DFT results

We ran DFT-HSE06 on NH4Cu2F5 [Cc] and found that its calculated min. direct gap is 4.72 eV and its mass density is 3.18 g/cm3.
When Fr4Sn2S5 [Cmc21] is calculated with DFT-HSE06, the calculated min. direct gap is 3.06 eV.
When ZnPtF6 [R-3] is calculated with DFT-r2SCAN, the calculated min. direct gap is 2.71 eV.
We ran r²SCAN+rVV10 on K4CuAuBi2 [C2/m] and found that its calculated min. direct gap is 1.41 eV.
We ran DFT-HSE06 on Li2HfI6 [R3] and found that its calculated min. direct gap is 3.06 eV.
When witherite (barium carbonate) is calculated with DFT-HSE06, the calculated min. direct gap is 6.28 eV.
When BiRhSe [P213] is calculated with DFT-HSE06, the calculated min. direct gap is 1.03 eV.
When Na2ZrSnS4 [Cmmm] is calculated with DFT-HSE06, the calculated min. direct gap is 1.23 eV.
When KZnSb [P63/mmc] is calculated with DFT-PBE, the calculated min. direct gap is 0.42 eV.
When KUO3 [Pm-3m] is calculated with DFT-HSE06, the calculated min. direct gap is 3.77 eV and the mass density is 6.84 g/cm3.
We ran DFT-HSE06 on K5TlP2S [Imm2] and found that its calculated min. direct gap is 2.21 eV.
We ran DFT-HSE06 on K3ZrBBr10 [R3m] and found that its calculated min. direct gap is 3.88 eV.